First-principles data

Within G₀W₀@r²SCAN + r²SCAN relaxation energies, the B interstitial (B_i) in ordered Ga0.25Al0.75P [P-43m, cubic] (an ordered alloy) (remark: a lower state may be missing; an unsure finite-size correction; not converged with the cell's size; not checked against measurements) is found to have an ε(+3/+1) − E_v of 0.49 eV.
Within HISS, an oxygen–hafnium divacancy (VO–VHf) in monoclinic HfO2 (on the O site with 3 Hf neighbours at a mean 2.08 Å, net spin 0 μB at charge -2 and 1 μB at charge -3, in a metastable form at charge -3) (remark: this method missed its lab check) is found to have an ε(-2/-3) − E_v of 5.91 eV and an E_c − ε(-2/-3) of 0.67 eV.